Calculated properties

crystal	space group	system	theory	remark	vacuum work function [eV]
In3GaSe3S	-	Pb substituting for Ga in a sheet, 1 in 4	WC	-	4.98
Nb8Fe	Fmmm	(010) surface, 9.7 Å film	r2SCAN	-	3.93
YPd2Sn	-	(110) film, about 7 Å thick, with Au for the outermost Pd	HSE06	-	3.86
(110) intermetallic MgZr2Pt surface	P4mm, no. 99	slab thickness = 7.0 Å	r2SCAN	-	3.81
(100) Pt5NiGeSi2 surface	I-4m2, no. 119	slab thickness = 5.8 Å	vdW-DF2	doubtful: the cell's symmetry or starting geometry may have kept it from a lower structure	5.25
Zr6AlAs2	P-62m	(10-10) surface, 19.0 Å film	HISS	-	3.30
iron(II) niobate (FeNb2O6)	C2/m, no. 12	(010) slab, slab thickness = 3.7 Å	PBEsol	-	4.34
indium aluminum antimonide InAlSb2	Cm, no. 8	(010) slab, slab thickness = 11.2 Å	r²SCAN+D3(BJ)	-	4.39
Ni2Al5	C2/c	(001) surface, 16.5 Å film	HSE06	-	4.43
(100) intermetallic Pt5Sn surface	C2/m, no. 12	slab thickness = 16.7 Å	r2SCAN	-	5.06
BaPdZnAl	R3m	(11-20) surface, 4.4 Å film	r²SCAN+SOC	-	3.08
SrAgZn2In	Imm2	(100) surface, 6.5 Å film	r²SCAN+SOC	-	3.43